Calculated properties

Task: estimate the HSE06 result for Sn2SSeTe2 [P2] (remark: doubtful: it includes the strain energy of another functional's geometry).
Answer: energy relative to the C2 order with 100% unlike pairs 6.124 meV/atom